Crystal & Symmetry & Case & Method & Remark & ²⁷Al isotropic hyperfine coupling constant [MHz] & ²⁷Al anisotropic hyperfine constant b (A∥ = a + 2b) [MHz] \\
\hline
AlN & - & carbon–titanium defect pair (C$_{\mathrm{N}}$–Ti$_{\mathrm{Al}}$), charge -1, spin 1/2, about Cs symmetry, nucleus: Al with 4 N at 1.85 to 1.91 Å, 3.14 Å from the atom with the most spin, mean of 2 alike & HSE06 hybrid DFT & the isotropic part lacks core polarization & 9.58 & 1.04 \\
α-Al$_{2}$O$_{3}$ & R$\bar{3}$c & cobalt on the aluminum site, charge -2, spin 1, about C3 symmetry, nucleus: Al with 6 O at 1.80 to 2.08 Å, 2.72 Å from the atom with the most spin, mean of 3 alike & r²SCAN on HSE06 geometries & the isotropic part lacks core polarization & -1.14 & 0.92 \\